compound & space group & system & method & ¹⁷O hyperfine coupling (A$_{xx}$ + A$_{yy}$ + A$_{zz}$)/3 [MHz] & ¹⁷O anisotropic hfi parameter (A∥ − a)/2 [MHz] & oxygen-17 quadrupole coupling constant (QCC) [MHz] & site spin magnetisation (Voronoi-cell integration) [electrons] \\
\hline
monoclinic ZrO$_{2}$ & P2$_{1}$/c & Os replacing Zr, charge +2, spin 1, about C1 symmetry, nucleus: O with 1 Os at 1.93 Å and 2 Zr at 2.19 to 2.21 Å, 1.93 Å from the atom with the most spin & PBEsol on HSE06 geometries & -2.48 & -9.90 & -5.41 & 0.196 \\